DFT results

Within HSE06, La1 Pd1 Zn1 (Pnma) is found to have a computed band gap of 0.00 eV. Au2 Pd1 Sn6 (C2/m) was studied in vdW-DF-cx (remark: doubtful: it includes the strain energy of another functional's geometry), where its formation energy equals -0.06 eV atom⁻¹. A neutral vacancy on the Ti sublattice (8-fold site) in Co2 Ir1 Ti3 (P4/mmm) (supercell size: 24 atoms, reference: pure elements) was studied in PBEsol (remark: doubtful: a label or description may not fit the structure that was computed), where its formation energy equals 2.74 eV. the (1 0 0) Al3 Ga8 surface (C2/m) (8.5 Å thick layer) was studied in TM (remark: doubtful: it includes the strain energy of another functional's geometry), where its surface formation energy equals 0.94 J m⁻². F on the O site (site 1 of 2) in In1 Na5 O4 (Pmmn) (1 in every 16 substituted) was studied in PBEsol, where its substitution energy E_sub equals -0.79 eV. Within MACE-MPA-0 (machine-learned potential), Ag on the Pd site (next to 6 Pd and 8 Sc) in Pd3 Rh1 Sc4 (P4/mmm) (1 in every 12 substituted) is found to have a substitution energy E_sub of 1.32 eV. Within r2SCAN+D3(BJ)-ATM, a neutral N vacancy (next to 3 Mg and 3 Ta) in Mg5Ta3N8 (R-3m) (32-atom cell, from the pure elements) is found to have a formation energy of 3.99 eV. A neutral Sc vacancy in CaScSb (I4/mmm) (30-atom cell) was studied in r2SCAN, where its density of states within about 0.4 eV of the Fermi energy equals 0.798 states/eV per atom. Within HSE06, the (1 1 0) Mo9 W1 surface (P4/mmm) (4.4 Å thick layer) (remark: doubtful: it includes the strain energy of another functional's geometry) is found to have a surface formation energy of 3.13 J m⁻². Si substituting for As in Cu3As2O8 (P-1) (1 in 4) was studied in r2SCAN+rVV10 (remark: not the ground state), where its net μ_spin per cell equals 5 Bohr magnetons and its maximum site-projected spin moment equals 0.721 Bohr magnetons. Within HSE06, the (110) surface of MoCr (Pm-3m) (12.7 Å film) (remark: doubtful: it includes the strain energy of another functional's geometry) is found to have a surface formation energy of 3.50 J m⁻². A (110)-cut slab of Ir1 W1 (t_film ≈ 8 Å, surface ∥ parent {100}_cubic, outermost Ir → Pt) was studied in LDA, where its WF equals 5.05 eV. Al6 Nb1 Pt6 Ti3 (Pmm2) was studied in r2SCAN, where its formation energy equals -0.76 eV atom⁻¹. Pd on the Pt site (site 1 of 5) in In1 Pt12 Sn3 (P4/mmm) (1 in every 24 substituted) was studied in r2SCAN, where its substitution energy E_sub equals -0.11 eV. The (001) surface of SrIrIn2 (Cmcm) (8.0 Å film) was studied in HSE06, where its density of states within about 0.2 eV of the Fermi energy equals 0.413 states/eV per atom. Within PBEsol, a neutral vacancy on the N sublattice (site 1 of 3) in Al1 As1 B3 N3 (Pm) (supercell size: 32 atoms, reference: pure elements) is found to have a formation energy of 2.99 eV.